Computed values

formula	symmetry	system	functional	remark	result
alpha-SnO	P4/nmm	K on Sn's site next to a vacancy of Sn	hybrid DFT (HSE06)	-	association energy ((K_Sn–V_Sn)^3- from K_Sn^- + V_Sn^2-, positive if bound) -0.12 eV
InGaZnO4	No. 10	Al_Ga-Mg_Zn pair, long-range-ordered alloy	PBE0	-	association energy ((Al_Ga–Mg_Zn)^0 from Al_Ga^0 + Mg_Zn^0, positive if bound) 0.01 eV
m-ZrO2	-	Mg_Zr-H_i pair	DFT (r2SCAN)	the host may rearrange around Mg_Zr–H_i(+1)	association energy ((Mg_Zr–H_i)^+ from Mg_Zr^0 + H_i^+, positive if bound) 0.42 eV
alpha-quartz SiO2	-	As_Si-P_Si pair	hybrid DFT (HSE06)	the host may rearrange around As_Si–P_Si(0)	association energy (EF at midgap, positive if bound) 0.95 eV; association energy (neutral pair from neutral constituents, positive if bound) 4.01 eV
m-HfO2	-	Sr_Hf-Ti_Hf pair	PBE0	the host may rearrange around Sr_Hf–Ti_Hf(0); the host may rearrange around Sr_Hf(0)	association energy ((Sr_Hf–Ti_Hf)^0 from Sr_Hf^0 + Ti_Hf^0, positive if bound) 0.85 eV
HfZrO4	Pc	Sr on Hf's site next to Y on Zr's site, an ordered alloy	hybrid DFT (HSE06)	the host may rearrange around Sr_Hf–Y_Zr(0); the host may rearrange around Sr_Hf(+1)	association energy ((Sr_Hf–Y_Zr)^0 from Sr_Hf^+ + Y_Zr^-, positive if bound) 0.23 eV
diamond cubic Si	No. 227	Se_Si-Ni_i pair	hybrid DFT (HSE06)	-	association energy (EF at the VBM, positive if bound) -0.02 eV; association energy (EF at midgap, positive if bound) 0.04 eV; association energy (EF at the CBM, positive if bound) 0.16 eV; association energy (neutral pair from neutral constituents, positive if bound) 0.16 eV
wurtzite GaN	P63mc	As on N's site next to a vacancy of Ga	DFT (r2SCAN)	As_N–v_Ga(0) can rearrange into a lower defect; As_N–v_Ga can rearrange into a lower defect	association energy ((As_N–V_Ga)^0 from As_N^0 + V_Ga^0, positive if bound) 3.71 eV
4H-SiC	P63mc	interstitial H next to interstitial H	hybrid DFT (HSE06)	-	association energy (EF at the VBM, positive if bound) -0.24 eV; association energy (EF at midgap, positive if bound) 1.36 eV; association energy (EF at the CBM, positive if bound) -0.32 eV; association energy (neutral pair from neutral constituents, positive if bound) 2.90 eV
bixbyite In2O3	-	Ge_In-N_O pair	PBE0	-	association energy ((Ge_In–N_O)^3+ from Ge_In^+ + N_O^2+, positive if bound) 0.42 eV; association energy ((Ge_In–N_O)^0 from Ge_In^+ + N_O^-, positive if bound) 0.60 eV
theta-Al2O3	C2/m	F on O's site next to a vacancy of O	hybrid DFT (HSE06)	-	association energy (EF at the VBM, positive if bound) -0.73 eV; association energy (EF at midgap, positive if bound) 0.21 eV; association energy (EF at the CBM, positive if bound) 0.68 eV; association energy (neutral pair from neutral constituents, positive if bound) 0.83 eV
wurtzite AlN	-	Ti_Al-Zr_Al pair	PBE0	-	association energy ((Ti_Al–Zr_Al)^2+ from Ti_Al^+ + Zr_Al^+, positive if bound) -0.51 eV; association energy ((Ti_Al–Zr_Al)^+ from Ti_Al^0 + Zr_Al^+, positive if bound) 0.24 eV; association energy ((Ti_Al–Zr_Al)^0 from Ti_Al^0 + Zr_Al^0, positive if bound) 0.74 eV; association energy ((Ti_Al–Zr_Al)^- from Ti_Al^- + Zr_Al^0, positive if bound) 0.96 eV; association energy ((Ti_Al–Zr_Al)^2- from Ti_Al^- + Zr_Al^-, positive if bound) 0.70 eV
beta-Si3N4	-	V_N-H_i pair	PBE0	the host may rearrange around v_N–H_i(0)	association energy ((V_N–H_i)^0 from V_N^- + H_i^+, positive if bound) 2.76 eV
diamond-cubic Ge	Fd-3m	interstitial F next to interstitial F	DFT (r2SCAN)	-	association energy ((F_i–F_i)^0 from F_i^- + F_i^+, positive if bound) 0.98 eV; association energy ((F_i–F_i)^2- from F_i^- + F_i^-, positive if bound) -0.15 eV
beta-Ga2O3	-	Ti_Ga-H_i pair	hybrid DFT (HSE06)	-	association energy ((Ti_Ga–H_i)^2+ from Ti_Ga^+ + H_i^+, positive if bound) -0.37 eV; association energy ((Ti_Ga–H_i)^+ from Ti_Ga^0 + H_i^+, positive if bound) 0.02 eV
cubic BN	-	Be_B-H_i pair	hybrid DFT (HSE06)	-	association energy ((Be_B–H_i)^0 from Be_B^- + H_i^+, positive if bound) 1.79 eV; association energy ((Be_B–H_i)^2- from Be_B^- + H_i^-, positive if bound) -0.30 eV
wurtzite ZnO	No. 186	Li_Zn-S_O pair	hybrid DFT (HSE06)	Li_Zn–S_O(+5) can rearrange into a lower defect; Li_Zn–S_O(+5) may not be converged; a level of Li_Zn(0) may be missing; Li_Zn probably holds its hole too weakly here; the host may rearrange around S_O(+2)	association energy (EF at the VBM, positive if bound) 3.31 eV